r2SCAN+rVV10 predicts that initially bare Si0.5Ge0.5(100), with buckled dimers (p(2×2)), after adsorbing 16.3 F per nm² (1.23 nm² cell) (remark: a rebuilt layer, which a real surface needn't reach; from a provisional projection; one random arrangement of the alloy) has a pre-modification mean ICOHP of intact back-bonds to Ge and Si at surface Si sites that receive 2 added F of -5.24 eV and an average ICOHP per intact back bond to Ge or Si on the modified surface, for surface Si coordinated by 2 added F of -5.79 eV.